First-principles data

Pd3Pt5In4 (P-1) | r²SCAN+SOC (remark: doubtful: it includes the strain energy of another functional's geometry) | energy of mixing from Pd2In and Pt2In in the C2/m structure: -20.65 meV/atom
Pd7PtIn4 (P-1, no. 2) | vdW-DF-cx (remark: doubtful: it includes the strain energy of another functional's geometry) | energy of mixing from Pd2In and Pt2In in the C2/m structure: 1.122 meV/atom